First-principles data

Compound	System	Theory	Remark	O K-edge XAS peak cross-section (1st of 2 peaks) [Mb]	Oxygen K-edge photoabsorption cross section at peak 2 of 2 [Mb]
amorphous InGaZnO$_4$	O atom (neighbours Ga at 1.80 Å (which has 4 O), Zn at 1.87 Å (4 O), In at 2.20 Å (6 O); 3.53 Å from the defect) at an O vacancy (charge 0; the missing O was bonded to 1 Ga and 2 Zn; nearest metals Zn at 1.8 Å, Zn at 2.4 Å, Ga at 3.5 Å, Zn at 3.6 Å and Zn at 3.6 Å), spectral broadening 1 eV, measured ZnO peak used as the energy calibration standard	r2SCAN with a full core hole	not checked against measurements; a learned potential made the glass; it may ionize in a larger cell; includes a lasting rearrangement of the glass	0.97	0.89